Computed values

cubic ZnSe(100) on tetragonal ZnGeAs₂(100), fit 2 by r2SCAN+rVV10 -> minimum atom–atom separation across the interface 2.38 Å
rhombohedral TlBiTe₂(011̄2) on orthorhombic Sr₃P₄(100) by r2SCAN+rVV10 -> closest atomic contact across the interface 2.63 Å
P-31m Ta2N(0001) on I4/mmm Sr2ZnN2(001) by r2SCAN+rVV10 -> closest atomic contact across the interface 1.95 Å, interface dipole potential step ΔV 3.92 eV
rhombohedral PdCoO₂(011̄2) on tetragonal InGaAs₂(100) [zincblende (110)] by r2SCAN+rVV10 -> closest atomic contact across the interface 2.42 Å, interface dipole potential step ΔV 0.49 eV
antiperovskite Ti₃InN(111) on trigonal SrGeTeO₆(0001) by r2SCAN+rVV10 -> closest atomic contact across the interface 3.14 Å, interface dipole potential step ΔV 1.29 eV
bcc Ta(110) on rhombohedral KPrTe₂(101̄4) by r2SCAN+rVV10 -> closest atomic contact across the interface 2.84 Å, interface dipole potential step ΔV 1.50 eV
cubic YMg(100) on monoclinic HfO₂(101̄) by r2SCAN+rVV10 -> closest atomic contact across the interface 2.14 Å, interface dipole potential step ΔV 0.05 eV
Pm-3m HfRu(110) on P42/mnm MgF2(110) by r2SCAN+rVV10 -> closest atomic contact across the interface 2.22 Å, interface dipole potential step ΔV -0.21 eV
monoclinic NbAs₂(001) on orthorhombic SrHfO₃(001) by r2SCAN+rVV10 -> closest atomic contact across the interface 2.04 Å, interface dipole potential step ΔV 1.09 eV
γ′-Cu₃Al(100) on perovskite GdGaO₃(110) by r2SCAN+rVV10 -> closest atomic contact across the interface 1.79 Å, interface dipole potential step ΔV 0.68 eV
NaTl-type LiGa(111) on cubic SiGe(110) by r2SCAN+rVV10 -> closest atomic contact across the interface 2.44 Å, interface dipole potential step ΔV -1.71 eV
Pm-3m NdHg(100) on Fm-3m MnS(100) by r2SCAN+rVV10 -> closest atomic contact across the interface 2.77 Å, interface dipole potential step ΔV -0.22 eV
rock-salt InTe(100) on orthorhombic Sr₃GeO(010) by r2SCAN+rVV10 -> closest atomic contact across the interface 2.19 Å, interface dipole potential step ΔV 2.26 eV
I-4 Ni3P(110) on I-42m Cu2ZnGeS4(110) by r2SCAN+rVV10 -> closest atomic contact across the interface 2.16 Å, interface dipole potential step ΔV 0.01 eV
P4/mcc NbTe4(100) on I-42m Zr3GeO8(101) by r2SCAN+rVV10 -> closest atomic contact across the interface 2.96 Å, interface dipole potential step ΔV -0.34 eV
Heusler Co₂FeSi(110) on cubic GaP(110) by r2SCAN+rVV10 -> closest atomic contact across the interface 2.25 Å, interface dipole potential step ΔV 0.91 eV